Within RPBE//rev-vdW-DF2, bond scission in SiCl₂I₂* yielding SiClI₂* + Cl* on Si-terminated TiSi(210) (axes chosen so that b < c < a) (remark: an adsorbate has partly split; it probably has a faster way to split; no saddle was found on the path) is found to have a ΔE_max of the proposed path vs. adsorbed reactant of 0.14 eV.

Within optB88-vdW//rev-vdW-DF2, the W(110) surface reaction step WOF₄(s) + AlH₂(s) → WOF₃(s) + AlH₂F(s), with (s) denoting an adsorbed surface species (remark: the same calculation in rev-vdW-DF2 missed its lab check) is found to have a ΔE‡ from the separately adsorbed reactants of 0.28 eV.

Within DFT (r2SCAN), an O atom (bonded to 1 In and 2 Ga; 3.08 Å from the defect) at interstitial H (charge -1; as H on metal; nearest metals Zn at 1.7 Å, In at 1.9 Å, Zn at 3.0 Å, Ga at 3.3 Å and Ga at 3.5 Å) in low-density amorphous InGaZnO₄ (5.53 g/cm³) (remark: not checked against measurements; a learned potential made the glass; usually not the lowest form at this charge; without the cell's charged background, about 0.2 eV higher per unit of positive charge; with the core hole its sign may differ) is found to have an O 1s binding energy shift in the initial-state approximation, relative to the O mean in the pristine film of -0.31 eV and an initial-state oxygen 1s core-electron binding energy minus that of the same atom without the defect of -0.10 eV.

The (501) surface of Al in Fm-3m (unreconstructed, vicinal to (100)) was studied in r2SCAN+rVV10 on rescaled PBEsol geometries (remark: not checked against measurements), where its surface formation energy equals 1.32 J/m². Experimentally, Al (fcc, Fm-3m) has a mean surface energy of 1.1 J/m².

Within DFT (LDA), α-In₂Se₃-structured bilayer In₂S₃ with cation coordination 4-6-6-4 and site sequence AbBcA BaCcB from bottom to top (stacking notation starts at the bottom, capitals mark anions) (remark: not checked against measurements; a layer's own planes slip at some shifts, so it may keep its form only by symmetry) is found to have a distance from the top atomic plane of the lower layer to the bottom atomic plane of the upper layer of 2.765 Å, a potential step (top vacuum minus bottom vacuum) of 17.6 mV, an interlayer C-mode frequency (rigid-layer approximation) of 16.4 1/cm, an interlayer breathing mode frequency in the rigid-layer approximation of 26.9 1/cm and an atom-averaged electrostatic potential of the upper layer minus that of the lower layer of 17.3 mV.

Within RPBE//rev-vdW-DF2, SiF(CH₃)₃_ads on ruthenium (0001) (remark: the same calculation in rev-vdW-DF2 missed its lab check) is found to have an E_ads (negative if bound) of 0.29 eV and a formation energy with CH₄(g), SiH₄(g), HF(g) and H₂(g) as reference species of 0.03 eV.

TiP-type HfAs in No. 194 (r2SCAN-relaxed structure) was studied in LAK + Boltzmann transport with a constant mean free path (remark: the same calculation in r2SCAN missed its lab check), where its apparent carrier concentration from the magnitude of the mean Hall coefficient at 295 K equals 0.545 ×10²² cm⁻³ and its μ_Hall/ℓ (T = 295 K, MFP ℓ in nm) equals 4.15 cm2/V·s.

Within rev-vdW-DF2, CH₃NCH* → CH₂NCH* + H* on the Ni/Si-terminated NiSi(010) surface (lattice parameters b < a < c) (remark: not checked against measurements) is found to have a reaction energy for separately adsorbed reactants and products of 0.08 eV.

a Pbcn Hf₀.₅Zr₀.₅O₂ (101) slab in vacuum (12 cation layers) (clean slab, Hf and Zr on alternating planes, indexed to a 4.9 × 5.7 × 5.2 Å bulk cell) was studied in r2SCAN+rVV10 (remark: not checked against measurements; the k-mesh can miss a band edge), where its ionisation energy I measured to the upper of the slab's two vacuum levels equals 6.87 eV, its E_vac − E_VBM at the surface with the lower E_vac equals 6.79 eV, its electron affinity (E_vac − EC), higher-E_vac face equals 2.50 eV, its electron affinity Eea of the termination with the lower vacuum energy equals 2.43 eV and its calculated Eg (counting any surface states) equals 4.37 eV.

H₃O⁺-assisted Si–O cleavage by aqueous HF in SiF₃-OGe(OH)₃ (a cluster model of oxidized SiGe) (associative reaction path, 1 M etchant as a preformed complex, 3 added explicit waters) was studied in ωB97M-V/SMD//B3LYP-D4 (remark: this method missed its lab check; in ωB97M-V/SMD it lies below a neighboring minimum, so is no barrier from that side), where its free energy of the H-transfer transition state TS3 relative to the isolated reactants at 25 °C equals 15.4 kJ/mol.

Within r2SCAN+rVV10, the polar o-phase of Hf₀.₅Zr₀.₅O₂ (space group Pca2_1) doped with V at 12.5% of cation sites and charge-balanced by vacancies on 3.12% of cation sites (fully relaxed, one Zr₁₄Hf₁₃V₄O₆₄ SQS, lowest unconstrained polarization switching pathway found for 32 f.u.) (remark: not checked against measurements) is found to have an energy barrier to polarisation reversal, ΔEb of 33.7 meV per formula unit.

A Ga atom (neighbours O at 1.81, 1.84 and 1.85 Å; H at 1.66 Å; nearest metal Zn at 2.98 Å; 1.66 Å from the defect) at an O vacancy holding one H (charge +1; as H on metal; the missing O was bonded to 1 Ga and 2 Zn; nearest metals Ga at 1.8 Å, Zn at 2.0 Å, Zn at 2.5 Å, Zn at 3.5 Å and Zn at 3.7 Å) in amorphous In-Ga-Zn oxide (In:Ga:Zn = 1:1:2) was studied in DFT (r2SCAN) (remark: such values missed their lab check; a learned potential made the glass), where its ⁷¹Ga quadrupole coupling constant (C_Q) equals -12.1 MHz and its electric-field-gradient (EFG) asymmetry η equals 0.60.

An O atom (bonded to 4 In at 2.10 to 2.33 Å) in amorphous In₂O₃ (a-In₂O₃) (defect-free, melt-quenched sample 3) was studied in r2SCAN with semicore states (remark: such values missed their lab check; a learned potential made the glass), where its ¹⁷O quadrupole coupling C_Q (eQV_zz/h) equals 2.54 MHz.

Interstitial Ni in zinc-blende InP in F-43m (neutral, 1e20 defects/cm³) was studied in HSE06 (partly with r2SCAN force constants) + T-matrix and Boltzmann transport (remark: the same calculation in r2SCAN missed its lab check; rough, as an atom is too loosely held to be harmonic), where its lattice thermal conductivity κL at 300 K for a boundary mean free path of 20 nm equals 3.56 W m-1 K-1, its lattice thermal conductivity κL at 300 K for a boundary mean free path of 100 nm equals 7.01 W m-1 K-1 and its lattice thermal conductivity κL at 300 K for a boundary mean free path of 1000 nm equals 12.2 W m-1 K-1.

a rutile TiO₂ supercell (8 formula units) with 1 Si substituting for Ti ((110) film at +2% biaxial strain, space group P1, the ideal rutile cell's axes a ≤ b, single domain at 0 K and fixed strain) was studied in DFT-PBEsol (remark: the same calculation in r2SCAN+rVV10 missed its lab check; functionals disagree on how polar it is; for one orientation of the dopants; seems to include a switch that may be irreversible; the cell is polar, so this may be a frozen ferroelectric's response; undoped rutile TiO2 comes out much too soft), where its ΔD/(ε0 ΔE) normal to the film between E = ±1 MV/cm equals 218, its induced out-of-plane polarisation at a field of 1 MV/cm, in the stiffer sense equals 18.30 μC/cm² and its out-of-plane energy storage density at 1 MV/cm (stiffer polarity) equals 5.05 J/cm³.

NO adsorbed on Ir(111) precovered with 1.9 (MeCp) per nm² (1.61 nm² cell) was studied in rev-vdW-DF2 (remark: this method missed its lab check on clean surfaces; the clean surface's cell may differ in width), where its E_ads − E_ads(clean surface), positive if weaker equals -0.08 eV.

Within HSE06 on r2SCAN geometries, a Ga atom (bonded to 5 O; 2.85 Å from the defect) at interstitial H (charge +1; as a hydroxyl; nearest metals In at 2.6 Å, In at 2.7 Å, In at 2.8 Å, Ga at 2.8 Å and In at 3.0 Å) in amorphous mixed oxide of indium, gallium and zinc in the atomic proportions 3:1:1 (remark: such values missed their lab check; a learned potential made the glass) is found to have a ⁷¹Ga quadrupole coupling constant (C_Q) of 15.7 MHz.

interstitial Mo in amorphous WN (geometry-optimized from the largest cavities, site average) was studied in RPBE on r2SCAN geometries (remark: the same calculation in r2SCAN missed its lab check; a learned potential made the glass; a lower path may be missing; other atoms move most in some hops; single hops understate the barrier to diffusion), where its lowest barrier for a single hop equals 1.40 eV and its E_sol at the saddle point of the easiest hop, referenced to bulk Mo equals 1.59 eV.

The initial uptake of bis(ethylcyclopentadienyl)ruthenium after the inhibitor bis(dimethylamino)dimethylsilane (100 Pa; a full layer wherever it stays) on bare Cu(111) versus methylated amorphous SiO2 (a model of SiOCH), with 2.8 Si-CH3 and 1.4 OH per nm² (precursor at 10 Pa) was studied in transition-state theory on r2SCAN+rVV10 (no better than guessing on published processes) (remark: this method missed its lab check on sticking probabilities; first steps on ideal surfaces, not a film's selectivity; one patch of a glass that a learned potential made; the slab may have a lower form; this approach missed its lab check on selectivity; uptake on Cu(111) may be too high; uptake on SiOCH may be too high), where its log10[uptake rate on Cu(111) / uptake rate on SiOCH] at 250 °C equals 19.9 and its log10[uptake rate on Cu(111) / uptake rate on SiOCH] at 350 °C equals 16.1.

Within transition-state theory on r2SCAN+rVV10 with PBEsol's prefactor, a single Mo adatom at an Co-substituted close-packed step of Mo(110), with every second edge atom replaced by Co (remark: this method missed its lab check on barriers; the added element's arrangement is assumed) is found to have a hopping rate per path along the step edge, at its foot, at 25 °C of 1.8 s⁻¹, a hopping rate per path along the step edge, at its foot, at 100 °C of 520 s⁻¹, a hopping rate per path along the step edge, at its foot, at 250 °C of 330000 s⁻¹ and a hopping rate per path along the step edge, at its foot, at 400 °C of 1.2e+07 s⁻¹.

Within LAK on r2SCAN geometries, a Ga atom (neighbours O at 1.84, 1.86, 1.87 and 1.89 Å; nearest metal Ga at 3.08 Å; 4.4 Å from the defect) at an O vacancy (charge +1; the missing O was bonded to 1 In and 2 Ga; nearest metals Ga at 1.6 Å, Ga at 1.7 Å, In at 2.6 Å, Ga at 3.3 Å and In at 3.7 Å) in non-crystalline In-Ga oxide of metal composition In:Ga = 1:5 (remark: not checked against measurements; a learned potential made the glass; the isotropic part lacks core polarization; this form is never the stable one in HSE06) is found to have a Ga-69 isotropic HFCC of 82.5 MHz, a smallest-magnitude ⁶⁹Ga A-tensor principal value of 78.6 MHz, a principal ⁶⁹Ga hyperfine coupling constant of intermediate magnitude of 79.2 MHz and a largest-magnitude principal component of the gallium-69 hyperfine interaction of 89.7 MHz.

the gas-phase dissociative electron attachment e⁻ + ZrCpF3 → ZrCpF2 + F⁻ was studied in PBE0-D3(BJ)//ωB97X-D3(BJ) (remark: not checked against measurements), where its thermodynamic threshold (T = 0 K) equals 3.07 eV.

Within DFT (r2SCAN), a Zn atom (bonded to 3 O; to 4 O without the defect; 2.68 Å from the defect) at interstitial H (charge -1; as a hydroxyl; nearest metals Ga at 2.5 Å, Ga at 2.6 Å, Zn at 2.7 Å, Zn at 2.7 Å and Zn at 3.0 Å) in amorphous mixed oxide of indium, gallium and zinc in the atomic proportions 2:1:2 (remark: such values missed their lab check; a learned potential made the glass; it may ionize in a larger cell; metals trap two of the electrons, and in HSE06 such forms are almost never as stable as charge +1; includes a lasting rearrangement of the glass) is found to have a ⁶⁷Zn NMR quadrupolar coupling parameter C_Q of -9.5 MHz and an electric-field-gradient (EFG) asymmetry η of 0.28.

Within optB88-vdW//rev-vdW-DF2, the cyclo[CCHCHCHCH] surface species on copper (111) (remark: the same calculation in rev-vdW-DF2 missed its lab check) is found to have a ΔE_form (ref. CH₄(g) and H₂(g)) of 6.57 eV.

Within DFT (r2SCAN), Au substituting for Si at the Σ7 (321)[-111] symmetric tilt grain boundary in diamond-cubic Si (substituting on the most open Si site, charge 0, one solute atom per 1.66 nm²) (remark: not checked against measurements) is found to have a solute segregation energy, referenced to a substitutional site in bulk Si (negative values favour segregation) of -0.93 eV.

Within PBEsol ΔSCF on r2SCAN+rVV10 geometries, a surface Ru atom (bonded to 6 Al and 4 Ru, and to 2 C of the adsorbate; 0.2 Å above the adsorbate-free surface's top heavy atom) beside intact adsorbed thiophene on bare RuAl(110) (coverage 1.00 per nm²) (remark: its lab check passed, but had no case like this; its calibration, in a metal, may not carry over; at best metastable, as a reacted form is lower) is found to have a Ru 3d5/2 binding energy (referenced to the Fermi level, calibrated to one measured line) of 278.96 eV.

Within r2SCAN ΔSCF on r2SCAN+rVV10 geometries, an Al atom (bonded to 3 C, and to N of the surface) of intact adsorbed AlEt3 on bare TiN(100) surface (θ = 0.86 nm⁻²) (remark: its lab check passed, but had no case like this; its calibration, in a metal, may not carry over; the hole is probably overscreened in this small cell) is found to have an Al 2p3/2 binding energy (referenced to the Fermi level, calibrated to one measured line) of 73.43 eV.

Within B2GP-PLYP-D3(BJ)//ωB97X-D3(BJ), the gas-phase dissociative electron attachment e⁻ + ZrCpMe → ZrMe⁻ + Cp (remark: not checked against measurements; spin-contaminated) is found to have a thermodynamic threshold (T = 0 K) of 4.15 eV.

Within r2SCAN+rVV10, butylphosphonic acid adsorbed on amorphous HfO2 with 6.7 OH per nm² (1.19 nm² cell) (remark: one patch of a glass that a learned potential made) is found to have a shortest oxygen–hafnium distance, from the molecule to the surface of 2.17 Å, a shortest hydrogen–oxygen distance, from the molecule to the surface of 1.44 Å, a max. Δd/d0 of the molecule's O-H bonds on adsorption of 10 % and a sum of the Bader net atomic charges over the adsorbed molecule of -0.06 e.

Within r2SCAN with half a core hole, an O atom (neighbours In at 2.16 Å (which has 6 O), In at 2.16 Å (6 O), In at 2.22 Å (5 O), In at 2.32 Å (4 O); 3.7 Å from the defect) at an O vacancy (charge 0; the missing O was bonded to 4 In; nearest metals In at 1.7 Å, In at 2.1 Å, In at 2.5 Å, In at 2.6 Å and Ga at 3.8 Å) in non-crystalline In-Ga oxide of metal composition In:Ga = 1:1 (1 eV line broadening, absolute energy scale set by the measured peak of ZnO) (remark: not checked against measurements; a learned potential made the glass; includes a lasting rearrangement of the glass) is found to have a peak absorption cross section at the oxygen K edge (1st peak out of 3) of 1.13 Mb, an O K-edge XAS peak cross-section (peak 2 of 3) of 1.03 Mb and an O K-edge NEXAFS cross section at the 3rd of 3 maxima of 0.61 Mb.

Within HSE06 ΔSCF on r2SCAN+rVV10 geometries, an F atom (bonded to 3 Al of the surface) of reacted HF (split into F (on Al) and H (on O)) on non-crystalline Al₂O₃ carrying 7.2 fluorine atoms per nm² of surface (θ = 0.90 nm⁻²) (remark: its lab check passed, but had no case like this; one small patch, and a learned potential made the glass; the surface is metastable, as it has a lower form; other products may be lower) is found to have a F 1s core ionization energy (relative to the vacuum level of the surface with no adsorbate, calibrated using one experimental peak) of 693.20 eV.

The reaction Ga(CH3)3(g) → Ga(CH3)2* + CH3* (dissociative adsorption; Ga(CH3)2 goes to the N atom and CH3 to the Ga atom) at two bonded surface atoms (bare Ga and bare N) on bare GaN(101̄0) with an in-plane strain of +3.0% (periodic surface cell, 1.40 nm²) was studied in r2SCAN+rVV10 (remark: this method missed its lab check on barriers; no saddle was found; the barrier from the intact adsorbed state is unknown), where its activation energy from the start of the reaction path equals 0.00 eV.